DFT results

When YGa3N4 (space group Pmmm) (on the lattice of YSc3N4) is calculated with DFT (PBEsol) (remark: doubtful), the electronic density of states near the Fermi level (within about 0.2 eV) is 0.100 states/eV per atom. When a 2D sheet of PbHfNP (+1.5% biaxial strain in its plane) is calculated with DFT (PBE), the electronic density of states near the Fermi level (within about 0.2 eV) is 0.260 states/eV per atom, the strain energy per atom is 7.064 meV per atom and the average in-plane stress (tensile positive) is 2.699 N/m. When BP (space group P63/mmc) is calculated with WC, the electronic density of states near the Fermi level (within about 0.2 eV) is 0.271 states/eV per atom, the mean Fermi velocity ⟨v_F⟩ is 10.47 10⁵ m/s and the energy difference ΔE with respect to the zincblende phase is 1146 meV per atom. When Au2AgInSn4 (space group P2/m) is calculated with DFT (r2SCAN), the electronic density of states near the Fermi level (within about 0.2 eV) is 0.416 states/eV per atom.